Crystal & Space group & Theory & Remark & Result \\
\hline
Sr2PdAl intermetallic & R3m & DFT-LDA & - & ΔEf -0.49 eV/atom \\
NaCaTlSi & F-43m & DFT (r2SCAN) & - & ΔEf -0.17 eV/atom \\
MgNbNi2 intermetallic & Fm-3m & PET-OMat-S (machine-learned potential) & without LO-TO splitting & maximum zone-center phonon frequency (no LO-TO splitting) 314 cm-1 \\
ScSeO & P-1 & hybrid DFT (HSE06) & - & ΔEf -2.42 eV/atom \\